Calculated properties

InW3O6 (space group P-1); r²SCAN; volume: 14.8 Å³ per atom
Ag3Zr2O6 (space group P63/mcm); r²SCAN; theoretical band gap: 0.00 eV
AcPtSn(11-21) surface (space group No. 189); RPBE; adsorption energy of C by RPBE: 3.43 eV
Rb3GdMgHfO6 (space group P-6c2); r2SCANh; formation energy: -2.72 eV per atom
Zr2W3Re (space group R-3m), face: (0 2 1); r²SCAN; surface energy of the lowest termination of (021): 2.19 J/m²; work function of the lowest termination of (021): 3.62 eV
ZnGaSbTe(010) surface (space group No. 31); r2SCAN+rVV10; surface energy: 0.42 J/m²
NbPt2(031) surface (space group No. 71); r²SCAN; surface energy: 2.30 J/m²
IrCd4(100) surface (space group No. 229); r²SCAN; surface energy: 0.94 J/m²
Pt8GaAs(123) surface (space group No. 83); r2SCAN+rVV10 (remark: perhaps lowered by a distortion); surface energy: 1.42 J/m²
RbSc3Ta2W2O16 (space group No. 15); HSE; theoretical least direct gap: 5.01 eV; theoretical band gap with spin-orbit coupling: 4.95 eV; density: 6.59 g/cm³; energy above competing phases: 29 meV/atom
BiVO4 (space group No. 154); GGA-PBEsol; formation energy: -1.98 eV per atom
LaPtAl (space group Pnma); r²SCAN; bulk modulus: 98 GPa
ZnGeTeO6 (space group No. 149); r²SCAN; formation energy: -1.45 eV per atom
CuZr16CN14 (space group No. 156), spin-restricted; r²SCAN; density: 7.19 g/cm³; cohesive energy: 6.99 eV/atom; states at Fermi level: 0.24 per eV per atom
NiTe2O5 (space group No. 15); r2SCAN+U; formation energy: -1.20 eV per atom
RbCu3Se2 (space group No. 164); r²SCAN; shear modulus: 10 GPa; Young's modulus: 26 GPa
Fe8BeBAs4 (space group No. 97); r²SCAN; magnetic moment: 1.38 μB per atom
Sc24GeTe11S24 (space group No. 47); r2SCAN with spin-orbit coupling; band gap with spin-orbit coupling in r2SCAN: 0.17 eV
InRh12Sb10Se13 (space group P3); r2SCAN+rVV10; density: 8.40 g/cm³; energy above competing phases: 27 meV/atom; cohesive energy: 4.38 eV/atom; states at Fermi level: 0.19 per eV per atom
Mg2MnN2 (space group No. 72), point defect Vac_Mg[0], under magnesium-rich conditions; r2SCAN+rVV10; formation energy: 1.81 eV
Rb3LaIrO6 (space group No. 194); r²SCAN; elongation of the equilibrium shape: 2.71; flatness of the equilibrium shape: 1; share of the equilibrium shape on its main form of face: 75 %; mean surface energy of the equilibrium shape: 0.37 J/m²; formation energy of a 5 nm particle: -1.749 eV per atom; sphericity of the equilibrium shape: 0.82
Ge2P2Se6 (space group Pc); HSE06+D3; magnetic moment: 0.00 μB per atom
Pr4O5Te (space group No. 164); HSE (remark: 4f levels left out); theoretical least direct gap: 2.00 eV; theoretical band gap with spin-orbit coupling: 1.43 eV
CeCoGa(001) surface (space group No. 12), spin-restricted; GGA-PBEsol; work function: 2.63 eV